DFT results

monoclinic AgPtNi$_{2}$Cd$_{3}$Sn$_{3}$ (Pm, No. 6) by PBE => density of states within about 0.4 eV of the Fermi energy 0.349 states/eV per atom, mixing energy relative to Pt$_{2}$Ni$_{2}$Cd$_{3}$Sn$_{3}$ and Ag$_{2}$Ni$_{2}$Cd$_{3}$Sn$_{3}$ in the Pm structure 4.701 meV per atom
hexagonal CaPd$_{5}$ (P6/mmm, No. 191), substitutional Au on the Pd site ($\mathrm{Au_{Pd}}$) (8-fold site), substitution level 1/30 by AM05 => density of states within about 0.4 eV of the Fermi energy 0.807 states/eV per atom
cubic Laves phase HfZn$_{2}$ by LDA => density of states within about 0.4 eV of the Fermi energy 0.924 states/eV per atom
monoclinic HfZr$_{4}$TiN$_{6}$ (Cm, No. 8), substitutional Se on the N site ($\mathrm{Se_{N}}$) (site 4 of 6), x_Se = 16.7% by optB88-vdW => density of states within about 0.4 eV of the Fermi energy 0.400 states/eV per atom
2H-NbS2 (P63/mmc), neutral Nb vacancy, 24-atom cell by rev-vdW-DF2 => density of states within about 0.4 eV of the Fermi energy 0.629 states/eV per atom
tetragonal Mo$_{3}$Fe$_{3}$Al$_{2}$C$_{2}$ (P-4m2, No. 115), neutral Mo antisite on the Fe site ($\mathrm{Mo_{Fe}}$) (10-fold site), supercell of 30 atoms by PBE => density of states within about 0.4 eV of the Fermi energy 0.799 states/eV per atom, spin polarization P close to the Fermi level -22.22 %, total spin magnetic moment of the cell 13.65 μB, largest single-site spin moment (m$_{max}$) 1.734 μB
orthorhombic AgTaS$_{3}$ (Cmcm, No. 63), substitutional P on the S site ($\mathrm{P_{S}}$) (4-fold site), x_P = 5.56% by optB88-vdW (remark: doubtful) => density of states within about 0.4 eV of the Fermi energy 0.146 states/eV per atom
hexagonal NbVMo$_{2}$S$_{8}$ (P-6m2, No. 187) by r2SCAN => density of states within about 0.4 eV of the Fermi energy 0.282 states/eV per atom, spin polarization P close to the Fermi level -7.54 %, largest single-site spin moment (m$_{max}$) 0.992 μB